CaCu5-type SrPt5, -1.2% biaxial strain parallel to (10-10) / hybrid DFT (HSE06) / calculated band gap: 0.00 eV
LiNbO3-type zinc metatitanate [R3c, No. 161] / PBEsol+U / calculated band gap: 3.62 eV [measured: ZnTiO3 (R-3): band gap = 3.1 eV]
W3MoS5Se3 [P3m1], +1.6% uniaxial strain along [11-20] / r²SCAN+D3(BJ) / calculated band gap: 0.62 eV
Ag2CuGeTe4 [I-42m, No. 121] / hybrid DFT (HSE06) / calculated band gap: 0.00 eV
ordered Mg0.25Cd0.25Hg0.5Se [Pm, No. 6] / DD-r²SCANH+SOC / calculated band gap: 1.24 eV
ordered Si0.5Ge0.5 [Imm2, No. 44], -2.4% (001) biaxial strain, out-of-plane dimension fixed / GW (G0W0 from r²SCAN) / calculated band gap: 0.57 eV [measured: Si0.5Ge0.5 (alloy, amorphous): optical gap = 1.45 eV (film, hydrogenated a-Si,Ge:H, about 50 at.% Ge, glow discharge, Tauc plot)]
NaP3 [I4/mcm, No. 140] / hybrid DFT (HSE06) / calculated band gap: 0.91 eV
FrInO2 [I-42d, No. 122] / r²SCAN0 / calculated band gap: 4.21 eV
W3MoS4O4 [Pm], -1% uniaxial strain along [100] / r²SCAN+D3(BJ) / calculated band gap: 0.88 eV
Ca2N2F [C2/c, No. 15], +1% biaxial strain parallel to (001) / r²SCAN-L / calculated band gap: 0.00 eV
ScHfC2 [P63/mmc] / hybrid DFT (HSE06) / calculated band gap: 0.00 eV
TaNbPd [P4/nmm, No. 129] / optPBE-vdW / calculated band gap: 0.00 eV
SrHfV2O8 [C2/m, No. 12], +1.5% uniaxial deformation along [001], cell otherwise fixed / r²SCAN0 / calculated band gap: 5.62 eV
SrGa4O7 [C2/c, No. 15], -0.8% uniaxial deformation along [001] / DFT (LDA) / calculated band gap: 2.46 eV
Te2Se [P63mc], at 6 GPa / HISS / calculated band gap: 0.44 eV
V2MoS5Te [P3m1, No. 156] / HISS / calculated band gap: 0.00 eV
Y5RuAl4 [P4/mmm, No. 123], at the lattice parameters of Sc5RuAl4 / DFT (PBEsol) / calculated band gap: 0.00 eV
hexagonal zirconium ruthenium phosphide / r²SCAN+rVV10 / calculated band gap: 0.00 eV [measured: band gap = 0 eV (hexagonal ZrRuSi type (ordered Fe2P), a metal, no gap)]
VC [Cmcm], on the lattice of VB / hybrid DFT (HSE06) / calculated band gap: 0.00 eV [measured: unstrained VC (NaCl type, Fm-3m): band gap = 0 eV (a metal, no gap)]
paraelectric barium aluminate, -1.5% uniaxial deformation along [1-100] / B3LYP+SOC / calculated band gap: 5.92 eV [measured: unstrained BaAl2O4 (P63): band gap = 5.8 eV (approximate)]
ZrO2 (zirconia) [P4_2/nmc, No. 137], sheared by +1.5% between the [100] and [001] axes / PBEsol0 / calculated band gap: 6.41 eV [measured: unstrained ZrO2 (tetragonal, P42/nmc): band gap = 5.8 eV]
Sm6ZnCu2Al3 [Cmmm] / hybrid DFT (HSE06) / calculated band gap: 0.00 eV
CaAuSb [P6_3mc, No. 186] / sX-LDA / calculated band gap: 0.00 eV
NaAlHfPbO6 [R3, No. 146] / GW (G0W0 from HSE06) / calculated band gap: 3.97 eV